Calculated properties

r2SCAN+D4 run on trigonal Ga8Te3Se3S2 in P3m1, trigonal finished: mean electron effective mass = 0.16 m_e
GGA-PBE run on rhombohedral Pb2ZrTiO6 in R3m, rhombohedral finished: mean electron effective mass = 1.24 m_e
PBE+D3(BJ) run on PbFCl-type BiOBr, +1.6% biaxial strain in the (001) plane finished: mean electron effective mass = 0.41 m_e
r²SCAN run on MgZnO2 in P-4m2, -1.6% biaxial strain in the (110) plane finished: mean electron effective mass = 0.29 m_e